We ran GGA-PBEsol on an isolated Pt adatom on Ti(0001) (remark: the program warned about an electronic state) and found that its nearest-neighbour distance to Ti at the saddle point for the most facile hop is 2.43 Å, its zTS − z_top(clean) for the lowest-barrier hop is 1.76 Å and its size of the adatom's Hirshfeld spin moment at the activated state of the easiest hop is 0.01 μ_B. We ran rev-vdW-DF2 on a single Mg adatom on bare TiN(111), ending in Ti and found that its adatom–Ti bond length (shortest) at the most stable site is 2.85 Å, its had at the global-minimum site (zero at the clean surface's outermost atom) is 2.28 Å and its adatom local spin magnetic moment, magnitude, by Hirshfeld analysis at the energetically most favourable site is 0.00 μ_B.